PBEsol on HSE06 geometries predicts that C(O)-Hf(Al) in sapphire (Al2O3) (charge 0, spin 1/2, about C1 symmetry, nucleus: Al with 5 O at 1.87 to 2.06 Å and 1 C at 1.91 Å, 1.91 Å from the atom with the most spin) (remark: the isotropic part lacks core polarization) has an isotropic component of the aluminum-27 hyperfine interaction of -32.1 MHz and a ²⁷Al anisotropic hyperfine constant b (A∥ = a + 2b) of -0.62 MHz. PBEsol on HSE06 geometries gives Ge on Al's site next to Sc on Al's site in wurtzite AlN (P63mc) (charge 0, spin 1/2, about C1 symmetry, nucleus: Al with 4 N at 1.87 to 1.90 Å, 3.17 Å from the atom with the most spin) (remark: this charge is never the stable one; the isotropic part lacks core polarization) an isotropic component of the aluminum-27 hyperfine interaction of 22.0 MHz and a ²⁷Al anisotropic hyperfine constant b (A∥ = a + 2b) of 1.35 MHz.